First-principles data

formula  symmetry  method  result  expt.
rutile FeF₂  P4₂/mnm, #136  rev-vdW-DF2  lattice parameter along the a axis 4.671 Å; unit-cell parameter c 3.344 Å  a = 4.697, c = 3.309 Å (rutile)
rock salt EuO  -  r2SCAN+D4  lattice parameter along the a axis 5.034 Å  a = 5.15 Å (NaCl type)